| compound | space group | method | DOS(E_F) (with SOC) [per eV per atom] |
|---|---|---|---|
| AcMnOsGe2 | I-4m2 | r2SCAN meta-GGA | 0.35 |
| RhCu2Au | I4/mmm | r2SCAN meta-GGA | 0.75 |